Computed values

| Formula | Space group | Case | Theory | Result |
|---|---|---|---|---|
| Hf2CoSi2 | C2/m | (001) biaxial strain, ε = +3% | r2SCAN | DOS within ~0.2 eV of EF 0.635 states/eV per atom; half-trace of the in-plane stress tensor (compression negative) 9.963 GPa |
| TiCrP | P-62m | - | MS-B86bl | DOS within ~0.2 eV of EF 0.523 states/eV per atom |
| ordered TiP0.5Sb0.5 | P63/mmc | [11-20] axis strained uniaxially by -1% | optB88-vdW | DOS within ~0.2 eV of EF 0.397 states/eV per atom; strain-induced change in total energy 0.791 meV atom⁻¹; applied uniaxial stress (σ > 0 for tension) -1.373 GPa |
| ordered Hf0.75Zr0.25N | Pm-3m | - | LDA | DOS within ~0.2 eV of EF 0.315 states/eV per atom |